Sr2CaIrO6 (space group I4/m) by DFT (r2SCAN) => separation of the two highest valence bands in the VBM spin channel 0.30 eV
Au2In2Se3S (space group C2, monoclinic) by r2SCAN+rVV10 => formation enthalpy -0.4 eV per atom
Ba2Zn(BO3)2 (space group C2/m, monoclinic) by DFT (r2SCAN) => principal component of the electric field gradient at the barium site 14.4 ×10²¹ V/m², (Vxx − Vyy)/Vzz at the Ba site 0.13, abs(CQ) for Ba 82.0 MHz, highest-frequency Ba NQR line 41.1 MHz, principal component of the electric field gradient at the zinc site 7.21 ×10²¹ V/m², (Vxx − Vyy)/Vzz at the Zn site 0.01
Ra2SrCl6 (space group Immm, orthorhombic) by DFT (r2SCAN) => r²SCAN energy gap without spin-orbit interaction 5.80 eV